First-principles data

- Ag2 Ga2 S3 Se1 (No. 5), mobile holes (h⁺): HSE06 with spin–orbit coupling thermoelectric power (TEP) at 300 K with doping of 1e+18 per cubic centimetre 503 μV/K, thermoelectric power (TEP) at 300 K with doping of 1e+19 per cubic centimetre 312 μV/K, thermoelectric power (TEP) at 300 K with doping of 1e+20 per cubic centimetre 163 μV/K, thermoelectric power (TEP) at 300 K with doping of 1e+21 per cubic centimetre 82 μV/K
- Ta3Sb(PO4)6 (R3): r2SCAN refractive index for light polarized perpendicular to the c axis 1.808, n (E ∥ c) 1.776